Computed values

1. Ba4CdSnAs4 in Cm: PET-MAD-S 1.6 (machine-learned potential) (remark: doubtful: the cell and its end members may not have kept one structure) formation energy referenced to the Cmc21 phases of Ba2CdAs2 and Ba2SnAs2 33.62 meV atom⁻¹